Simulation summary

third transition state in the aqueous cleavage of the Si-Sb bond of Si(OH)3-SbH2 (a cluster model of antimony-doped silicon) by HF, 3 further explicit waters, etchant at 1 mol/L, associative path; at this point: H transfer / ωB97M-V/SMD//B3LYP-D4 / intrinsic atomic orbital charge on the central Si 2.01 e / intrinsic atomic orbital charge on the leaving Sb -0.31 e